Calculated properties

According to r2SCAN meta-GGA, Al at the Σ11 (332) symmetric tilt grain boundary about [1-10] in bcc Mo (replacing Mo at the most compressed boundary site, coverage of one solute atom per 0.93 nm²) (remark: this method missed its lab check) has an impurity segregation energy with respect to the substitutional position in bulk Mo (negative = attractive) of 0.31 eV.